First-principles data

We ran DFT-PBE on Bi7As3 (Cm) (-3% biaxial strain in the (010) plane, other dimensions held) and found that its strain-induced change in total energy is 16.25 meV atom⁻¹ and its average in-plane stress (tensile positive) is -2.591 GPa.
When monoclinic IrPd$_2$NiSi$_4$ (#6) is calculated with PET-OMat-S (machine-learned potential), the volume per atom is 14.2 A^3/atom.
When TaZrC2 (R-3m) is calculated with DFT-PBEsol, the frequency of the lowest Γ-point optical mode (negative values denote imaginary frequencies) is 152.8 cm^-1.
When orthorhombic WIrO$_4$ (#47) ([100] axis strained uniaxially by -0.5%) is calculated with MACE-MPA-0 (machine-learned potential) (remark: doubtful: it relaxed to a cell whose proportions differ from the given one's by over 8%), the volume per atom is 11.7 A^3/atom.
We ran DFT (LDA) on trigonal Mo$_2$GeC (#156) and found that its average v$_F$ is 1.579 10⁵ m/s.
We ran DFT-PBEsol on a two-dimensional structure of BiSbSe$_3$ (under an in-plane biaxial strain of +1%) and found that its average distance from each atom to its closest neighbor is 2.853 Å, its vertical distance between the top and bottom atoms is 6.844 Å, its shortest Sb–neighbor distance in the first coordination shell is 2.797 Å and its longest Sb bond length in the first coordination shell is 2.984 Å.
When BaSrZr2O6 (Amm2) is calculated with DFT-PBEsol (remark: without LO-TO splitting), the maximum zone-center phonon frequency (no LO-TO splitting) is 765 cm^-1.
We ran DFT-PBE on LiAgNi2O4 (P2/m) and found that its volume per atom is 10.0 A^3/atom.
We ran DFT (LDA) on MnBr2 (C2/m) and found that its net magnetization is 0.00 Bohr magnetons per atom.
We ran DFT (LDA) on epsilon-indium(II) selenide (#187) and found that its volume per atom is 27.7 A^3/atom.
We ran rigid-ion Morse (force field) on wurtzite magnesium monoxide (#186) and found that its relative total energy (R$\bar{3}$m phase taken as zero) is 81.22 meV atom⁻¹.
When a two-dimensional structure of CoCrS$_2$Br$_2$ is calculated with DFT-PBEsol, the mean density of states in a window of roughly ±0.2 eV centred on E$_F$ is 0.219 states/eV per atom, the spin polarization P close to the Fermi level is 31.03 % and the maximum site-projected spin moment is 2.604 μ_B.